Calculated properties

Within hybrid DFT (HSE06), neutral interstitial oxygen in tetragonal IrRh8 in #139 (27-atom simulation cell, Ir-rich chemical potentials) (remark: doubtful: it includes the strain energy of another functional's geometry) is found to have an energy of formation of 1.32 eV. Within DFT-PBEsol, a substitutional gallium impurity at the zinc site (4-fold site) in triclinic CrZnSF5 in #1 (1 out of 4) (remark: doubtful) is found to have a calculated widest band gap in the vicinity of the Fermi level of 0.725 eV. Within DFT (LDA), a substitutional cobalt impurity at the nickel site (site 4 of 4) in monoclinic TiMoNi4Si9 in #8 (1 out of 12) is found to have a density of states within about 0.4 eV of the Fermi energy of 0.422 states/eV per atom. A substitutional zinc impurity at the cobalt site in rhombohedral CoOsF6 in #148 (1 out of 4) was studied in PBEsol+U, where its net μ_spin per cell equals 17 Bohr magnetons and its highest spin moment of any atom equals 2.802 Bohr magnetons.